Computed values

## delta′-Ti2N [I41/amd], (101) surface, 14.9 Å film
GGA-PBEsol results
surface energy γ: 2.68 J/m^2

## Nb₃MoCN₂ [Immm], (100)-oriented surface, film thickness 6.5 Å
PET-MAD-S 1.6 (machine-learned potential) results
surface energy γ: 1.63 J/m^2

## ScHf₂Si₂ [P4/mbm], (100)-oriented surface, film thickness 3.5 Å
HSE results
remark: doubtful: it includes the strain energy of another functional's geometry
surface energy γ: 2.27 J/m^2

## Ti₃ZnAl₂ [P4/mmm], (101)-oriented surface, film thickness 10.8 Å
GGA-PBEsol results
surface energy γ: 2.16 J/m^2

## Ir2Ni5Ga [Fmmm], (110) surface, 10.4 Å film
SevenNet-l3i5 (machine-learned potential) results
surface energy γ: 2.09 J/m^2

## GaAlGe [F4̄3m], (110)-oriented surface, film thickness 4.4 Å
GGA-PBEsol results
surface energy γ: 0.80 J/m^2

## CaMg4Au2 [P42/mnm], (001) surface, 8.9 Å film
PET-MAD-S 1.6 (machine-learned potential) results
surface energy γ: 0.94 J/m^2

## RbLi₂F₃ [Immm], (100)-oriented surface, film thickness 9.6 Å
HSE results
surface energy γ: 0.38 J/m^2